r2SCAN+rVV10 run on melt-quenched amorphous La0.62Si0.23Hf0.09Al0.06O1.66 (remark: a learned potential made the glass; this method failed its lab check; its conductivities tend to be low) finished: κ at 300 K in the Allen-Feldman model = 0.669 W/m·K, thermal diffusivity at 300 K = 0.320 mm²/s
r2SCAN+rVV10 run on melt-quenched amorphous In0.64Zn0.36Ox (remark: a learned potential made the glass; this method failed its lab check; its conductivities tend to be low) finished: κ at 300 K in the Allen-Feldman model = 0.824 W/m·K, thermal diffusivity at 300 K = 0.319 mm²/s